Simulation summary

crystal  case  functional  conduction band minimum below the vacuum level [eV]
GaAs  (110) film, about 8 Å thick  HSE06@PBE  3.7